CHGNet 0.3.0 (machine-learned potential) gives ordered Mg0.5Cd0.5Co2O3 (#156) an elastic constant C44 of 16.49 GPa, a Poisson's ratio (Hill average) of 0.407, a longitudinal speed of sound in a polycrystal of 4.927 km/s, a transverse speed of sound in a polycrystal of 1.947 km/s and an elastic Debye temperature of 279.4 K.
SevenNet-0 (machine-learned potential) predicts that WMnFe4 (#186) has an elastic constant C44 of 57.49 GPa, a Poisson's ratio (Hill average) of 0.332, a longitudinal speed of sound in a polycrystal of 5.158 km/s, a transverse speed of sound in a polycrystal of 2.589 km/s and an elastic Debye temperature of 379.1 K.
MACE-MPA-0 (machine-learned potential) gives PdFePtNi9 (#99) an elastic constant C44 of 125.1 GPa.
PBE predicts that Pb2SnSe3 (#164) has an elastic constant C44 of 41.20 GPa, a Poisson's ratio (Hill average) of 0.252, a longitudinal speed of sound in a polycrystal of 3.410 km/s, a transverse speed of sound in a polycrystal of 1.963 km/s and an elastic Debye temperature of 210.5 K.
PET-OMat-S (machine-learned potential) gives Co2CuAl2 (R3m) an elastic constant C44 of 62.97 GPa, a Poisson's ratio (Hill average) of 0.309, a longitudinal speed of sound in a polycrystal of 5.761 km/s, a transverse speed of sound in a polycrystal of 3.028 km/s and an elastic Debye temperature of 430.7 K.
PET-OMat-S+D3(BJ) (machine-learned potential) gives Li2ZrSeO6 (R3) an elastic constant C44 of 100.5 GPa, a Poisson's ratio (Hill average) of 0.238, a longitudinal speed of sound in a polycrystal of 7.462 km/s, a transverse speed of sound in a polycrystal of 4.377 km/s and an elastic Debye temperature of 670.9 K.
PET-OMat-S (machine-learned potential) gives Mn3CoSi4 (#146) an elastic constant C44 of 125.2 GPa.
PBE predicts that Sn3Se2Te (#164) (remark: doubtful) has an elastic constant C44 of 43.57 GPa, a Poisson's ratio (Hill average) of 0.243, a longitudinal speed of sound in a polycrystal of 3.748 km/s, a transverse speed of sound in a polycrystal of 2.183 km/s and an elastic Debye temperature of 233.9 K.
CHGNet 0.3.0 (machine-learned potential) predicts that 4H-Ge (P63/mmc) has an elastic constant C44 of 4.25 GPa, a Poisson's ratio (Hill average) of 0.468, a Vickers hardness (empirical estimate) of 0.533 GPa, a longitudinal speed of sound in a polycrystal of 3.391 km/s, a transverse speed of sound in a polycrystal of 0.836 km/s and an elastic Debye temperature of 98.70 K. Measurements on Ge (Fd-3m) find a longitudinal speed of sound of 5400 m/s, or 5.4 km/s, a transverse speed of sound of 3.1 km/s (293 K) and a Debye temperature of 362 K (value at 0 K). Measurements on Ge (diamond, Fd-3m) find a Poisson's ratio of 0.27 (300 K) and a Knoop hardness of 800 kgf/mm² (298 K).
PET-OMat-S (machine-learned potential) predicts that LiScCoH5 (P4/nmm) has an elastic constant C44 of 26.71 GPa, a Poisson's ratio (Hill average) of 0.230, a longitudinal speed of sound in a polycrystal of 5.862 km/s, a transverse speed of sound in a polycrystal of 3.471 km/s and an elastic Debye temperature of 565.7 K.
MACE-MPA-0+D3(BJ) (machine-learned potential) predicts that ordered ZnSn0.5Ge0.5O3 (#146) has an elastic constant C44 of 81.29 GPa.
MACE-MPA-0 (machine-learned potential) gives SnSi5C6 (P3m1) an elastic constant C44 of 108.1 GPa, a Poisson's ratio (Hill average) of 0.227, a Vickers hardness (empirical estimate) of 20.04 GPa, a longitudinal speed of sound in a polycrystal of 9.680 km/s, a transverse speed of sound in a polycrystal of 5.755 km/s and an elastic Debye temperature of 842.0 K.
MACE-MPA-0 (machine-learned potential) gives Cd5HgS3Se3 (#156) an elastic constant C44 of 11.52 GPa, a Poisson's ratio (Hill average) of 0.363, a longitudinal speed of sound in a polycrystal of 3.399 km/s, a transverse speed of sound in a polycrystal of 1.575 km/s and an elastic Debye temperature of 173.2 K.
PET-OMat-S (machine-learned potential) predicts that ordered InP0.25As0.75 (#121) has an elastic constant C44 of 36.36 GPa.
PBEsol predicts that ordered Ga0.5Al0.5As0.5Sb0.5 (#156) (remark: doubtful) has an elastic constant C44 of 26.23 GPa, a Poisson's ratio (Hill average) of 0.287, a Vickers hardness (empirical estimate) of 4.454 GPa, a longitudinal speed of sound in a polycrystal of 4.589 km/s, a transverse speed of sound in a polycrystal of 2.508 km/s and an elastic Debye temperature of 281.2 K.
MACE-MPA-0 (machine-learned potential) gives ZnPbSeTe (P3m1) (remark: doubtful: the cell is unstable against strain in DFT) an elastic constant C44 of 0.31 GPa and a Poisson's ratio (Hill average) of 0.401.
GFN1-xTB (tight binding) predicts that In3P2As (#119) has an elastic constant C44 of 26.13 GPa, a Poisson's ratio (Hill average) of 0.349, a Vickers hardness (empirical estimate) of 3.150 GPa, a longitudinal speed of sound in a polycrystal of 4.279 km/s, a transverse speed of sound in a polycrystal of 2.058 km/s and an elastic Debye temperature of 229.5 K.
rigid-ion Morse (force field) predicts that Mg4TiSiO8 (#156) has an elastic constant C44 of 52.51 GPa, a Poisson's ratio (Hill average) of 0.325, a longitudinal speed of sound in a polycrystal of 7.112 km/s, a transverse speed of sound in a polycrystal of 3.618 km/s and an elastic Debye temperature of 537.8 K.
PBE+D3(BJ) predicts that Bi3SbSe6 (#166) has an elastic constant C44 of 28.70 GPa.
PET-MAD-S 1.6 (machine-learned potential) gives ordered MgS0.2Te0.8 (#139) an elastic constant C44 of 32.70 GPa, a Poisson's ratio (Hill average) of 0.224, a longitudinal speed of sound in a polycrystal of 4.383 km/s, a transverse speed of sound in a polycrystal of 2.615 km/s and an elastic Debye temperature of 295.4 K.
PET-OMat-S (machine-learned potential) predicts that Mg2PbSbBr3 (#123) has an elastic constant C44 of 12.53 GPa.
PET-OMat-S (machine-learned potential) gives MnFeCo6 (P4/mmm) an elastic constant C44 of 127.3 GPa, a Poisson's ratio (Hill average) of 0.152, a longitudinal speed of sound in a polycrystal of 4.806 km/s, a transverse speed of sound in a polycrystal of 3.079 km/s and an elastic Debye temperature of 453.4 K.
PET-OMat-S (machine-learned potential) predicts that Fe3CdSn (#160) has an elastic constant C44 of 30.01 GPa.
PET-OMAD-S (machine-learned potential) predicts that Al3P2Sb (#156) has an elastic constant C44 of 32.34 GPa, a Poisson's ratio (Hill average) of 0.290, a Vickers hardness (empirical estimate) of 5.116 GPa, a longitudinal speed of sound in a polycrystal of 6.000 km/s, a transverse speed of sound in a polycrystal of 3.263 km/s and an elastic Debye temperature of 381.0 K.